First-principles data

15R-SiC was studied in HSE06 hybrid DFT, where its calculated widest gap near the Fermi level equals 2.853 eV and its calculated gap between filled and empty levels equals 2.853 eV. In experiments on it, the band gap is 2.9 eV (15R, 300 K).
Within MS-PBEl, the neutral point defect V_Y in LaYO3 (P-6m2, No. 187) (30-atom host supercell) is found to have a net spin moment of the cell of 3 μB and a largest spin moment on one atom of 0.214 μB.